Simulation summary

compound	system	method	remark	shortest Ni–Si bond length [Å]	longest Ni–Si bond length [Å]	surface–adsorbate Ni–Ta bond length [Å]
bare NiSi(010), in the setting Pnma, whose b is the shortest axis	surface Ni atom (bonded to 5 Si, and to Ta of the adsorbate; 0.2 Å below the adsorbate-free surface's top heavy atom) beside reacted TaCl5 (split into Cl3Ta (on Ni and Si) and 2 × Cl (on Si)), coverage 0.89 per nm²	r²SCAN+rVV10	the thin slab distorts; the surface is metastable, as it has a lower form; other products may be lower	2.27	2.55	2.51